Calculated properties

[HSE06 hybrid DFT] BaN₆ (P2₁/m, #11), (010) slab, 4.3 Å film: calculated minimum direct energy gap = 4.784 eV
[DFT (PBEsol)] CrAsTe (Pca2₁, #29): mean atomic volume = 20.7 Å³/atom
[r2SCAN meta-GGA] BaZn₃Al₄ (P4/mmm, #123), germanium substituting for aluminum, 1 in 16: a-axis lattice constant = 4.393 Å, lattice parameter c = 8.396 Å, doped-site bond distance d_avg, averaged over the 9 nearest neighbours = 2.888 Å, relative change in mean atomic volume = 0.214 %
[PBEsol+SOC] LaPd₂Rh₂Hg (Imm2, #44) (remark: doubtful: it includes the strain energy of another functional's geometry): formation energy from the elements = -0.42 eV atom⁻¹
[r2SCAN meta-GGA] MgRh₃B (Pm3̄m, #221), neutral boron vacancy defect, 35-atom cell: D(E) averaged from about 0.4 eV below to about 0.4 eV above EF = 0.814 states/eV per atom
[optB86b-vdW] HfZrNbS₆ (P312, #149), ultrathin sheet, 1 layer: calculated energy gap = 0.00 eV
[optB88-vdW] MgLaSn (P31m, #157), neutral tin self-interstitial, 27-atom cell, from the pure elements (remark: doubtful: it includes the strain energy of another functional's geometry): defect formation energy = 1.39 eV
[r2SCAN meta-GGA] GeSi₈C (Imm2, #44), neutral silicon vacancy defect (site 2 of 8), 50-atom cell: average outward movement of the atoms coordinating the defect site = -0.342 Å, maximum host-atom displacement = 0.477 Å
[PET-OMat-S (machine-learned potential)] Ta2Se (P4/nmm), Au substituting for Ta (14-fold site), 1 in 16 (remark: doubtful: it includes the strain energy of another functional's geometry): substitution energy E_sub = 0.97 eV
[DFT (PBEsol)] YCoSi (P4/nmm, #129): C33 = 111.2 GPa, C44 = 61.99 GPa, Poisson's ratio (Voigt–Reuss–Hill average) = 0.267, speed of sound (longitudinal, polycrystalline) = 5.545 km s⁻¹, shear sound speed (polycrystalline) = 3.126 km s⁻¹, Debye temperature from elastic wave velocities = 403.9 K
[DFT (PBEsol)] YNb₃Fe₈ (P3m1, #156), neutral niobium vacancy defect (next to 12 Fe, 1 Nb and 3 Y), 36-atom cell: D(E) averaged from about 0.4 eV below to about 0.4 eV above EF = 1.246 states/eV per atom, degree of spin polarisation around EF = -5.73 %, total spin moment ms of the cell = 22.86 μ_B, maximum spin magnetic moment on a single atom = 1.431 μ_B
[DFT (PBEsol)] Sr₂GeNAs (P2₁/m, #11), (010) slab, 7.9 Å film: IP = 2.99 eV